DFT results

r2SCAN meta-GGA run on orthorhombic Pt2GeSi (Pmn2_1, #31), (100) slab, film thickness 5.4 Å finished: work function φ = 4.87 eV
DFT (PBEsol) run on trigonal WMoSe3Te (P3m1, #156), neutral interstitial Li, 24-atom simulation cell, with respect to the elemental phases (remark: doubtful: it includes the strain energy of another functional's geometry) finished: formation energy E_f = -0.06 eV
DFT (PBEsol) run on orthorhombic LaTiGe2 (Cmcm, #63), (001) slab, film thickness 6.2 Å finished: average DOS within approximately ±0.2 eV of the Fermi level = 1.256 states/eV per atom
PET-MAD-S 1.6 (machine-learned potential) run on hexagonal PbZnSSe (P6_3mc, #186) finished: E_form = -0.69 eV per atom